Calculated properties

amorphous InGaZnO4 of low density (5.53 g/cm³), O atom (neighbours Ga at 1.82 Å (which has 4 O), Ga at 1.84 Å (4 O), Zn at 1.97 Å (3 O); 2.66 Å from the defect) at an O vacancy (charge 0; the missing O was bonded to 2 Ga and 2 Zn; nearest metals Ga at 1.2 Å, Zn at 1.8 Å, Zn at 1.9 Å, Ga at 2.6 Å and Ga at 2.9 Å)
functional: LAK ΔSCF on r2SCAN geometries
remark: not checked against measurements; a learned potential made the glass
core-level O 1s binding-energy shift (relative to its element's mean in the defect-free film): 0.78 eV

monoclinic hafnia, complex formed by a substitutional silicon impurity at the hafnium site and a substitutional silicon impurity at the hafnium site, charge 0, atom: O with 1 Si at 1.68 Å and 2 Hf at 2.33 to 2.53 Å, 1.7 Å from the defect
functional: HSE06 ΔSCF on r2SCAN geometries
remark: such values missed their lab check
core-level O 1s binding-energy shift (relative to the same site in the perfect crystal): 0.27 eV
core-level O 1s binding-energy shift (relative to the mean over O's sites in the perfect crystal): 0.53 eV